Calculated properties

At the PBEsol ΔSCF on r2SCAN+rVV10 geometries level, a surface Hf atom (bonded to 5 O, and to Cl of the adsorbate; 0.9 Å below the adsorbate-free surface's top heavy atom; Hf-O 1.97 to 2.45 Å, Hf-adsorbate Cl 2.76 Å; one of 2 alike) beside reacted Si2Cl6 (split into Cl4Si2 (on O) and 2 × Cl (on Hf)) on clean (001)-oriented monoclinic HfO2 surface (coverage 0.95 per nm²) (remark: its lab check passed, but had no case like this; the surface is metastable, as it has a lower form; its calibration, in a metal, may not carry over; other products may be lower; less sure for a transition metal in a compound) shows an EB(Hf 4f7/2) (adsorbate-free surface E_vac = 0, calibrated to one experimental line) of 21.49 eV.